Computed values

Al2AsSb in R3m by DFT (PBEsol) → lattice constant a 4.185 Å, lattice constant c 41.03 Å
Al-Ni compound Al3Ni2 in No. 166, Cu_Ni center, Cu doping level: 25% by DFT (PBEsol) → lattice constant a 2.752 Å, lattice constant c 30.89 Å, mean distance from the doped site to its 12 nearest neighbours 2.637 Å, change in volume per atom 1.134 %